DFT results

Within r2SCAN+rVV10//rev-vdW-DF2, the elementary step CH$_3$OH* → CH$_3$O* + H* on F-covered Ir(211) with 12.8 preadsorbed F atoms per nm² (surface cell area 1.09 nm²) (remark: not checked against measurements; the layer rearranges into a higher form than its reference, and a lower one may exist) is found to have a reaction energy (each species adsorbed separately) of 0.68 eV.
the reaction CH3CH2OH* → CH2CH2OH* + H* on Rh(111) precovered with 1.9 acac per nm² (1.57 nm² cell, acac: acetylacetonate) was studied in RPBE//rev-vdW-DF2 (remark: not checked against measurements), where its reaction energy (each species adsorbed separately) equals 0.40 eV.
The reaction Ti-O + CH3OH → Ti-OCH3 + H-O of one molecule with one Ti-O bond in a-TiO$_2$ (typical-bond average, N = 3) was studied in r2SCAN+rVV10 (remark: this method missed its lab check on reaction energies; a learned potential made the glass; the search is unsure in glasses with a metal; at some sites the attacked bond doesn't fully break), where its reaction energy (from the free gas and the empty glass, negative if favourable) equals 2.56 eV.
The etch step (*Ge)GeF3 + HCl(g) → *GeH + GeClF3(g) (HCl breaking the last Ge-Ge back bond; once the site has reacted with 2 F2) on Ge(100)-2×1 with the dangling bond of every dimer atom saturated by one F (1.28 nm² surface cell) was studied in rev-vdW-DF2//r2SCAN+rVV10 (remark: not checked against measurements; may include the relief of strain in an etched pit; other bonds change too), where its reaction energy (from the separated reactants to the separated products) equals 1.06 eV and its reaction energy (from the separated reactants to the adsorbed products, before desorption) equals 0.54 eV.
CH$_2$CHCHCO(a) → CH$_2$CCHCO(a) + H(a) on RuAl(110)-Al/Ru was studied in r2SCAN+rVV10//rev-vdW-DF2 (remark: not checked against measurements; the slab's lower magnetic state isn't used), where its reaction energy (each species adsorbed separately) equals -0.14 eV.
the reaction Mo(NH2)Cp2* + H* → Mo(NH2)(Cp)* + CpH* on Mo/N-terminated β-Mo2N(001) was studied in optB88-vdW//rev-vdW-DF2 (remark: this method puts whole depositions too far uphill; an adsorbate's ring lies on the surface, and has nearly left its metal), where its reaction energy (each species adsorbed separately) equals -0.79 eV.
Within r2SCAN on r2SCAN+rVV10 geometries, the reaction Si-C + CH3OH → Si-OCH3 + H-C of one molecule with one Si-C bond in SiOCN (amorphous, 11 at% H, model formula Si$_{40}$O$_{40}$N$_{18}$C$_{10}$H$_{14}$) (at a representative 1.88 Å Si–C bond, attacked Si coordinated by 2 O, 1 N and 1 C, leaving C by 2 H and 2 Si at 106°, 106° and 129° to the bond) (remark: the same calculation in r2SCAN+rVV10 missed its lab check on reaction energies; the glass is a bond-switching model) is found to have a reaction energy (from the free gas and the empty glass, negative if favourable) of 0.70 eV.
Within r2SCAN+rVV10//rev-vdW-DF2, the reaction AlH2(dmap)* → AlH2* + dmap* on Al-terminated NiAl(100) (dmap: 1-dimethylamino-2-propoxide) (remark: this method puts whole depositions too far uphill) is found to have a reaction energy (each species adsorbed separately) of 0.51 eV.
the reaction Si2H6* → 2 SiH3* on Si-terminated tetragonal MoSi2(112) precovered with 1.8 C6H6 per nm² (surface cell area 1.65 nm²) was studied in optB88-vdW//rev-vdW-DF2 (remark: not checked against measurements; an adsorbed state may be short-lived), where its reaction energy (each species adsorbed separately) equals -0.78 eV.
Within rev-vdW-DF2, CHCHCH* dissociation to C$_2$H$_2$* + CH* on Ni$_2$Al$_3$(10$\bar{1}$1)-Al (remark: not checked against measurements) is found to have a reaction energy (each species adsorbed separately) of -0.68 eV.
Within optB88-vdW//rev-vdW-DF2, the surface reaction Si$_2$H$_6$* → SiH$_3$SiH$_2$* + H* over Mo(110) in the presence of 2.3 adsorbed acac groups per nm² (1.75 nm² cell, acac: acetylacetonate) (remark: not checked against measurements; it may split as it lands; an adsorbed state may be short-lived; the layer has a lower arrangement that the search missed) is found to have a reaction energy (each species adsorbed separately) of -1.03 eV.
Within r2SCAN+rVV10, the etch step (*N)2Si(OH)2 + H2O(g) → (*N)Si(OH)3 + *NH (H2O breaking the Si-N back bond, with a neighbouring group of the surface as the proton's relay; once the site has reacted with 1 H2O) on amorphous Si$_3$N$_4$ functionalized with NH$_2$ (4.3/nm²) and NH (4.3/nm²) (Si site with initial bond lengths Si-O 1.65, 1.66 Å and Si-N 1.74, 1.74 Å, breaking the 1.74 Å bond, 1.16 nm² cell) (remark: not checked against measurements; its edge-sharing tetrahedra may be unusually reactive; one patch of a glass that a learned potential made; one site of one small amorphous model; the surface is metastable, as it has a lower form) is found to have a reaction energy (from the separated reactants to the product) of -1.04 eV.
Al(CH$_3$)I$_2$* → AlI$_2$* + CH$_3$* on D0₂₃ ZrAl$_3$(110) (Al-terminated) was studied in r2SCAN+rVV10//rev-vdW-DF2 (remark: this method puts whole depositions too far uphill), where its reaction energy (each species adsorbed separately) equals 0.03 eV.
The reaction SH* → S* + H* (decomposition of an adsorbed fragment; the group's H moves to a surface As atom that is three or more bonds from its site, and its S atom bonds to a surface In atom that is two bonds from its site) at two bonded surface atoms (In-SH and As-H) on otherwise bare InAs(110) (1.57 nm² surface cell) was studied in r2SCAN+rVV10 (remark: not checked against measurements), where its reaction energy equals 0.91 eV and its reaction energy (to the product, at the best site found) equals 0.74 eV.
Within r2SCAN+rVV10, the etch step (*N)(*O)2SiF + HF(g) → (*N)(*O)SiF2 + *OH (HF breaking the Si-O back bond, with a neighbouring group of the surface as the proton's relay) on amorphous Si2N2O with 1.7 NH2, 3.4 OH and 3.4 NH per nm² (at the Si that starts bonded to F at 1.59, O at 1.62, O at 1.62 and N at 1.70 Å, whose 1.62 Å bond breaks, 1.18 nm² cell) (remark: not checked against measurements; its edge-sharing tetrahedra may be unusually reactive; one patch of a glass that a learned potential made; one site of one small amorphous model; the surface is metastable, as it has a lower form) is found to have a reaction energy (from the separated reactants to the product) of -0.46 eV.
The reaction B-O-H* + AlMe3 → B-O-AlMe2* + CH4 (next cycle's ligand exchange; following O-H* + BCl3 → O-BCl2* + HCl and then O-BCl2* + H2O → O-BCl(OH)* + HCl and then O-BCl(OH)* + H2O → O-B(OH)2* + HCl; the grafted B is bonded to one O of the surface) on α-cristobalite SiO2(101) with 4.9 single silanols per nm² (1.63 nm² cell) was studied in HSE06-D3(BJ)//r2SCAN+rVV10 (remark: not checked against measurements; other bonds change too), where its reaction energy (from the separated reactants to the separated products) equals -2.60 eV, its reaction energy (from the separated reactants to the adsorbed products, before desorption) equals -2.79 eV and its desorption energy of the gaseous product equals 0.19 eV.
Within HSE06-D3(BJ)//r2SCAN+rVV10, the etch step (*O)2(*SiCl)SiCl + Cl(g) → (*O)(*SiCl)SiCl2 + *O• (Cl• breaking the Si-O back bond, from the Si side; O inserted in two of its back bonds) on Si(100) 2×1 with both atoms of every dimer bearing one Cl (1.18 nm² surface cell) (remark: not checked against measurements; other bonds change too; without the halogen atom's spin-orbit coupling) is found to have a reaction energy (from the separated reactants to the product) of -1.88 eV.
Within ωB97M-V//r2SCAN+rVV10, the ligand transfer F* + TiCl4 → Cl* + TiFCl3, which hands Cl to a top Ga atom (originally bonded to 3 F and 2 O; already with 1 Cl in place of as many F) on fluorinated β-Ga2O3(010), with 11.6 F per nm² (1.37 nm² cell) (remark: not checked against measurements; the ligand ends on another atom; the surface is metastable, as it has a lower form) is found to have a reaction energy (from the most strongly bound state found to the separated products) of 1.42 eV.
Within r2SCAN on r2SCAN+rVV10 geometries, the reaction Se-Se + CH3OH → Se-OCH3 + H-Se of one molecule with one Se-Se bond in a-GeSe$_2$ (at one 2.31 Å bond picked for a low product, with the attacked Se bonded to 1 Se and 1 Ge, and the leaving Se to 1 Se and 1 Ge at an angle of 108° to the bond) (remark: the same calculation in r2SCAN+rVV10 missed its lab check on reaction energies; a learned potential made the glass) is found to have a reaction energy (from the free gas and the empty glass, negative if favourable) of 1.01 eV.